optB88-vdW on rev-vdW-DF2 geometries run on (111) face of bare platinum, ordered monolayer of the carboxylic acid C19H38O2 (R-COOH → RCOO* + ½ H2, R = octadecyl), molecular coverage 5 nm⁻², 1 per periodic cell (remark: not checked against measurements) finished: reaction energy per molecule (from the uncoated surface and the gas, negative if favourable) = -2.33 eV